DFT results

- HF adsorbed on bare θ-TaN(0001), ending in Ta, coverage 1.12 per nm², reacted: split into F (on Ta) and H (on Ta), 1 F-H bond opened: r2SCAN+rVV10 (remark: the surface is metastable, as it has a lower form) net atomic (Bader) charge on the original adsorbate atoms -1.43 e, adsorbate-induced work-function shift, Δφ -0.17 eV
- XeF2 adsorbed on bare Mo(110), coverage 0.89 per nm², reacted: split into Xe (on Mo) and 2 × F (on Mo), 2 Xe-F bonds opened: r2SCAN+rVV10 net atomic (Bader) charge on the original adsorbate atoms -1.49 e, adsorbate-induced work-function shift, Δφ -0.42 eV
- HCl adsorbed on hydroxylated m-ZrO<sub>2</sub>(-111), 4.5 bridging OH nm⁻², coverage 0.75 per nm², reacted: split into Cl (on Zr) and H (on O), 1 Cl-H bond opened: r2SCAN+rVV10 net atomic (Bader) charge on the original adsorbate atoms -0.11 e, vacuum energy level shift on adsorption 0.32 eV
- HBr adsorption on GaN(0001) covered by NH<sub>2</sub> on 0.75 and NH<sub>3</sub> on 0.25 of the top Ga atoms, coverage 0.95 per nm², reacted: split into Br (unbound) and H (on N), 1 Br-H bond opened: r2SCAN+rVV10 (remark: the slab has an unscreened polarization field) net atomic (Bader) charge on the original adsorbate atoms -0.30 e, vacuum energy level shift on adsorption 1.63 eV
- AlMe3 adsorbed on fluorinated rutile SnO2(110), with 4.7 terminal F and 4.7 bridging F per nm², coverage 0.78 per nm², reacted: its Al on 2 F, rearranged, and in the adsorbate 1 Al-C bond opened and 1 C-C bond formed: r2SCAN+rVV10 (remark: electrons probably enter the slab's conduction band, so it's sensitive to the cell and method) net atomic (Bader) charge on the original adsorbate atoms 1.83 e, vacuum energy level shift on adsorption -3.15 eV
- Cl2 adsorbed on bare W(110), coverage 0.88 per nm², reacted: split into 2 × Cl (on W), 1 Cl-Cl bond opened: r2SCAN+rVV10 net atomic (Bader) charge on the original adsorbate atoms -1.27 e, adsorbate-induced work-function shift, Δφ -0.28 eV
- Cl<sub>2</sub> on the TiN(111) surface passivated by a complete layer of NH where the next N layer would be, coverage 1.08 per nm², reacted: split into 2 × Cl (on Ti), 1 Cl-Cl bond opened: r2SCAN+rVV10 (remark: an idealized termination) net atomic (Bader) charge on the original adsorbate atoms -1.35 e, adsorbate-induced work-function shift, Δφ 2.32 eV
- GaEt3 adsorbed on bare Ir(111), coverage 0.98 per nm², reacted: split into GaC2H5 (on Ir) and 2 × C2H5 (on Ir), 2 Ga-C bonds opened: r2SCAN+rVV10 net atomic (Bader) charge on the original adsorbate atoms 0.38 e, adsorbate-induced work-function shift, Δφ -1.08 eV
- GeCl<sub>4</sub>/RuAl(110), clean surface, coverage 1.00 per nm², reacted: split into GeCl (on Ru) and 3 × Cl (on Al and Ru), 3 Ge-Cl bonds opened: r2SCAN+rVV10 net atomic (Bader) charge on the original adsorbate atoms -1.88 e, adsorbate-induced work-function shift, Δφ 0.32 eV
- SiH<sub>2</sub> on Si(111) terminated by one H atom per surface Si atom, coverage 0.87 per nm², reacted: SiH3 (with H from the surface, on Si): r2SCAN+rVV10 net atomic (Bader) charge on the original adsorbate atoms 0.72 e, vacuum energy level shift on adsorption 0.00 eV